* indium gallium aluminum phosphide (In₂GaAl₃P₆) (P31m, No. 157): PET-OMat-S+D3(BJ) (machine-learned potential) enthalpy of formation -0.40 eV/atom
* Y-Co-Cu compound Y₅Co₄Cu (P4/mmm, No. 123): PET-OMat-S (machine-learned potential) enthalpy of formation -0.16 eV/atom
* potassium lithium zirconium selenide (K₂Li₂ZrSe₄) (C2/m, No. 12): HSE06 enthalpy of formation -1.48 eV/atom
* Fe-Pt-Pd compound Fe₂PtPd (P4/mmm, No. 123): RPA@PBEsol (remark: doubtful: it includes the strain energy of another functional's geometry) enthalpy of formation -0.29 eV/atom
* BrCl₂Cs (P6₃/mmc, No. 194): PBEsol enthalpy of formation -1.17 eV/atom
* platinum zinc germanide (PtZn₂Ge) (P6₃/mmc, No. 194): PET-OMat-S (machine-learned potential) enthalpy of formation -0.26 eV/atom
* AsCa₂Mg₂P₂SbSr₂ (Cm, No. 8): HSE06 enthalpy of formation -1.15 eV/atom
* Ag-In-Sn compound AgInSn₂ (P4/mmm, No. 123): TM enthalpy of formation -0.05 eV/atom
* At₂Cs₂K₂O (I4/mmm, No. 139): HSE06 enthalpy of formation -1.47 eV/atom
* inverse Heusler CoMn₂Si (F-43m, No. 216): OFR2 (remark: doubtful) enthalpy of formation -0.40 eV/atom
* Zr-Ni-Cu compound ZrNi₂Cu (P4/mmm, No. 123): r2SCAN enthalpy of formation -0.22 eV/atom
* AsGa₃InN₃ (Pm, No. 6): PET-OMAD-S (machine-learned potential) enthalpy of formation -0.24 eV/atom
* potassium lutetium niobium oxide (KLu₂NbO₆) (R3, No. 146): BLYP enthalpy of formation -3.25 eV/atom
* LaAg5 (P6/mmm): optB88-vdW enthalpy of formation -0.16 eV/atom
* MnGa2In6 (P-62m): MACE-MPA-0 (machine-learned potential) (remark: doubtful: it relaxed to a cell whose proportions differ from the given one's by over 8%) enthalpy of formation 0.08 eV/atom
* Ga4Al3P4As3 (R3m): HSE06 (remark: doubtful: it includes the strain energy of another functional's geometry) enthalpy of formation -0.56 eV/atom
* Al₄S₅Se (Cm, No. 8): HSE06+D3(BJ) enthalpy of formation -1.26 eV/atom
* Hf₂Se₄SnTe₂ (C2/m, No. 12): LDA (remark: doubtful: it includes the strain energy of another functional's geometry) enthalpy of formation -0.75 eV/atom
* AsIn₄Sb₃ (P3m1, No. 156): mBEEF enthalpy of formation -0.21 eV/atom
* hafnium scandium boride (HfScB₄) (P6/mmm, No. 191): mBEEF enthalpy of formation -0.94 eV/atom
* Ti-Cu-Ga compound TiCu₂Ga (P4/mmm, No. 123): r2SCAN enthalpy of formation -0.17 eV/atom
* Ga3AlSbP3 (Pm): HSE06 enthalpy of formation -0.44 eV/atom
* Tl2PBi (I-42d): r2SCAN enthalpy of formation 0.19 eV/atom
* O₅SSrTa₂ (Cm, No. 8): r2SCAN enthalpy of formation -2.94 eV/atom
* hafnium titanium selenide (Hf₂TiSe₆) (C2/m, No. 12): HSE06+D3(BJ) enthalpy of formation -1.42 eV/atom
* Al₅P₃Sb₂ (R3m, No. 160): r2SCAN enthalpy of formation -0.47 eV/atom
* HLaSeTe (Pm, No. 6): rVV10 enthalpy of formation -1.04 eV/atom
* Pd-Cu-Ga compound PdCuGa₄ (P4/mmm, No. 123): r2SCAN enthalpy of formation -0.28 eV/atom
* Ta-Ru compound Ta₃Ru (Immm, No. 71): rev-vdW-DF2 enthalpy of formation -0.26 eV/atom
* FeB-type HfSi (Pnma, No. 62): r2SCAN enthalpy of formation -0.86 eV/atom; vs experiment: formation enthalpy = -34 kcal/mol (298 K, listed as formation energy)
* Se₈SiV₄ (F-43m, No. 216): PET-OMat-S (machine-learned potential) enthalpy of formation -0.67 eV/atom
* SrAlZn2Si2 (P-3m1): PBEsol enthalpy of formation -0.18 eV/atom